Calculated properties

formula & space group & functional & result \\
\hline
Cu2TeS & P-4m2 & r²SCAN & field gradient Vzz (Cu) -4.71 ×10²¹ V/m²; field gradient's asymmetry (Cu) 0.80; quadrupole coupling size (Cu) 25.0 MHz; highest NQR line (Cu) 13.8 MHz; field gradient Vzz (Te) -20.6 ×10²¹ V/m²; field gradient's asymmetry (Te) 0.00 \\
K2CeI6 & #148 & r2SCAN+rVV10 & field gradient Vzz (K) 0.69 ×10²¹ V/m²; field gradient's asymmetry (K) 0.00; quadrupole coupling size (K) 1.01 MHz; highest NQR line (K) 0.506 MHz; field gradient Vzz (Ce) 2.12 ×10²¹ V/m²; field gradient's asymmetry (Ce) 0.00 \\
Fe2Rh4ZnAl & P4/mmm & r²SCAN & field gradient Vzz (Rh) -1.05 ×10²¹ V/m²; field gradient's asymmetry (Rh) 0.94; field gradient Vzz (Zn) 0.13 ×10²¹ V/m²; field gradient's asymmetry (Zn) 0.00; quadrupole coupling size (Zn) 0.380 MHz; highest NQR line (Zn) 0.114 MHz \\
Ca2LaCu9 & #166 & r²SCAN & field gradient Vzz (Ca) -0.24 ×10²¹ V/m²; field gradient's asymmetry (Ca) 0.00; quadrupole coupling size (Ca) 0.241 MHz; highest NQR line (Ca) 0.052 MHz; field gradient Vzz (La) 12.4 ×10²¹ V/m²; field gradient's asymmetry (La) 0.00 \\
Er5Au2Bi & #140 & r²SCAN & field gradient Vzz (Bi) -15.2 ×10²¹ V/m²; field gradient's asymmetry (Bi) 0.00; quadrupole coupling size (Bi) 155 MHz; highest NQR line (Bi) 25.9 MHz \\
HoPdAs & #62 & r²SCAN & field gradient Vzz (As) 11.5 ×10²¹ V/m²; field gradient's asymmetry (As) 0.31; quadrupole coupling size (As) 86.1 MHz; highest NQR line (As) 43.8 MHz \\
K2LiAlP2 & #72 & r²SCAN & field gradient Vzz (P) -2.51 ×10²¹ V/m²; field gradient's asymmetry (P) 0.01 \\
La2Ir4AuGe3 & #115 & r²SCAN & field gradient Vzz (La) 4.77 ×10²¹ V/m²; field gradient's asymmetry (La) 0.27; quadrupole coupling size (La) 23.8 MHz; highest NQR line (La) 5.06 MHz \\
SrScAu & P4/nmm & r²SCAN & field gradient Vzz (Sr) -1.04 ×10²¹ V/m²; field gradient's asymmetry (Sr) 0.00; quadrupole coupling size (Sr) 7.68 MHz; highest NQR line (Sr) 1.28 MHz; field gradient Vzz (Sc) 1.17 ×10²¹ V/m²; field gradient's asymmetry (Sc) 0.00 \\
Sr2InSi2 & #127 & r²SCAN & field gradient Vzz (Sr) 3.16 ×10²¹ V/m²; field gradient's asymmetry (Sr) 0.28; quadrupole coupling size (Sr) 23.3 MHz; highest NQR line (Sr) 3.86 MHz; field gradient Vzz (In) -9.20 ×10²¹ V/m²; field gradient's asymmetry (In) 0.00 \\
cubic CsSnI3 & - & r2SCAN+rVV10 & field gradient Vzz (Cs) 0.00 ×10²¹ V/m²; field gradient Vzz (Sn) 0.00 ×10²¹ V/m²; field gradient Vzz (I) 38.9 ×10²¹ V/m²; field gradient's asymmetry (I) 0.00; quadrupole coupling size (I) 648 MHz; highest NQR line (I) 194 MHz \\
Ti2MoNi & #123 & r²SCAN & field gradient Vzz (Ti) 2.43 ×10²¹ V/m²; field gradient's asymmetry (Ti) 0.33; quadrupole coupling size (Ti) 14.5 MHz; highest NQR line (Ti) 3.07 MHz; field gradient Vzz (Mo) -8.12 ×10²¹ V/m²; field gradient's asymmetry (Mo) 0.00 \\